Computed values

a-GaZnO (Ga:Zn = 5:1), Ga atom (neighbours O at 1.79, 1.87 and 1.94 Å; nearest metal Ga at 3.01 Å; 1.7 Å from the defect) at an O vacancy (charge +1; the missing O was bonded to 3 Ga; nearest metals Ga at 1.5 Å, Ga at 1.7 Å, Ga at 3.0 Å, Ga at 3.2 Å and Ga at 3.6 Å) | HSE06 on r2SCAN geometries (remark: not checked against measurements; a learned potential made the glass; this method's Ga and In couplings were 30 to 70% too small in two measured radicals; the isotropic part lacks core polarization; this form is never the stable one in HSE06) | isotropic ⁶⁹Ga hyperfine coupling 762 MHz | principal ⁶⁹Ga hyperfine value (smallest in size) 710 MHz | principal ⁶⁹Ga hyperfine value (middle in size) 716 MHz | principal ⁶⁹Ga hyperfine value (largest in size) 860 MHz